Calculated properties

clean GaN(10-10) surface, surface Ga atom (bonded to 3 N, and to N of the adsorbate; 0.1 Å below the adsorbate-free surface's top heavy atom; one of 2 alike) beside intact adsorbed N2H4, adsorbed at a surface density of 1.01 × 10¹⁴ per cm² / r2SCAN+rVV10 / smallest bonded Ga–N distance: 1.84 Å / max. Ga-N bond distance: 1.94 Å / Ga–N bond length to the adsorbate: 2.18 Å